Ba2InSbS5 [Cmc2_1] / r²SCAN+rVV10 shifted to the HSE06 gap / refractive index at 589 nm (along a) 2.99 / refractive index at 589 nm (along b) 2.69 / refractive index at 589 nm (along c) 2.86
C10H15N5O2 [P-1] / r²SCAN+rVV10 shifted to the HSE06 gap / refractive index at 589 nm (at 40° from a) 1.52 / refractive index at 589 nm (at 15° from b) 1.76 / refractive index at 589 nm (at 24° from c) 1.88
Pb7Fe7F34 [P-1] / r²SCAN+U shifted to the HSE06 gap / refractive index at 589 nm (at 9° from a) 1.75 / refractive index at 589 nm (at 54° from c) 1.76 / refractive index at 589 nm (at 39° from b) 1.78
C18H18ClNO [P-1] / r²SCAN+rVV10 shifted to the HSE06 gap / refractive index at 589 nm (at 16° from b) 1.69 / refractive index at 589 nm (at 46° from a) 1.83 / refractive index at 589 nm (at 37° from c) 2.01
CeH2I3 [P-1] / r²SCAN+rVV10 shifted to the HSE06 gap / refractive index at 589 nm (at 47° from c) 1.84 / refractive index at 589 nm (at 37° from a) 1.84 / refractive index at 589 nm (at 4° from b) 1.97
ordered Rb0.5K0.5BiS2 [C2] / r²SCAN shifted to the HSE06 gap+SOC / refractive index at 589 nm (along b) 2.48 / refractive index at 589 nm (nearly perpendicular to the bc plane) 2.79 / refractive index at 589 nm (at 7° from c) 3.28
CuOs2F12 [P-1] / r²SCAN+rVV10 shifted to the HSE06 gap / refractive index at 589 nm (at 26° from a) 1.73 / refractive index at 589 nm (at 38° from c) 1.79 / refractive index at 589 nm (at 42° from b) 1.83
ThHSI [R3m] / r²SCAN+rVV10 shifted to the HSE06 gap / refractive index at 589 nm (across c) 2.54 / refractive index at 589 nm (along c) 2.42
PuOBr [P4/nmm] / r²SCAN shifted to the HSE06 gap / refractive index at 589 nm (across c) 2.20 / refractive index at 589 nm (along c) 2.02
K4Pd(PO4)2 [C2/m] / r²SCAN shifted to the HSE06 gap / refractive index at 589 nm (along b) 1.56 / refractive index at 589 nm (at 41° from a) 1.57 / refractive index at 589 nm (at 48° from c) 1.76
Rb2YAcO4 [P2/m] / r²SCAN shifted to the HSE06 gap / refractive index at 589 nm (perpendicular to the ab plane) 1.82 / refractive index at 589 nm (along b) 1.88 / refractive index at 589 nm (along a) 1.89
TlFeCl4 [P2_1/m] / r²SCAN+U+rVV10 shifted to the HSE06 gap / refractive index at 589 nm (at 11° from b) 1.95 / refractive index at 589 nm (at 39° from c) 1.96 / refractive index at 589 nm (at 47° from a) 2.02
Nd7S6Cl9 [P2/c] / r²SCAN+rVV10 shifted to the HSE06 gap / refractive index at 589 nm (along b) 2.19 / refractive index at 589 nm (at 32° from c) 2.29 / refractive index at 589 nm (at 39° from a) 2.31
LaMgON [Pca21] / r²SCAN shifted to the HSE06 gap / refractive index at 589 nm (along a) 2.43 / refractive index at 589 nm (along b) 2.28 / refractive index at 589 nm (along c) 2.38
monoclinic InSe / r²SCAN+rVV10 shifted to the HSE06 gap / refractive index at 589 nm (perpendicular to the ab plane) 3.32 / refractive index at 589 nm (along b) 3.43 / refractive index at 589 nm (along a) 4.32
Li(XeF2)3(AsF6) [P2_1] / r²SCAN+rVV10 shifted to the HSE06 gap / refractive index at 589 nm (at 47° from c) 1.57 / refractive index at 589 nm (along b) 1.60 / refractive index at 589 nm (at 43° from a) 1.65